Simulation summary

At the DFT-r2SCAN level, TiRhGa intermetallic in P-62m shows a real part of the dielectric function at 633 nm of 13 and an Im(ε) at 633 nm of 29.